{"compound": "the MnP-type NiSi(010) / about 10 Å of melt-quenched TaN / MnP-type NiSi(010) junction", "system": "the lowest in energy of 3 small samples, listed from the bottom up, close-packed rows parallel", "method": "r2SCAN + Landauer transport", "remark": "this method missed its lab check on sharp joins of pure metals; a learned potential made the glass", "specific resistance [fΩ m²]": 5.51, "mean electron reflection probability [%]": 75.8, "Landauer conductance per area [×10¹⁵ S/m²]": 0.1374}
{"compound": "amorphous InGaZnO4 (cooled at 270 K/ps)", "system": "hydroxyl's O at interstitial H (charge -1; with two electrons trapped on metals)", "method": "HSE06 on r2SCAN geometries", "remark": "such values missed their lab check; a learned potential made the glass; some sites may ionize in a larger cell; some sites aren't minima in HSE06; most sites include a lasting rearrangement of the glass; most sites are probably less stable than at charge +1", "size of the quadrupole coupling C_Q of ¹⁷O (mean over 32 sites) [MHz]": 5.64, "size of the quadrupole coupling C_Q of ¹⁷O (lowest of 32 sites) [MHz]": 3.51, "size of the quadrupole coupling C_Q of ¹⁷O (highest of 32 sites) [MHz]": 7.36, "scatter (1σ) of the size of the quadrupole coupling C_Q of ¹⁷O (over 32 sites) [MHz]": 1.12, "size of the quadrupole coupling C_Q of ¹⁷O (mean over the 3 sites where it's bonded to 2 Ga and 1 Zn) [MHz]": 5.17, "size of the quadrupole coupling C_Q of ¹⁷O (mean over the 4 sites where it's bonded to 2 In) [MHz]": 5.99}